SiGe(001) with a TaB overlayer
functional: r2SCAN
interface energy: 1.90 J/m²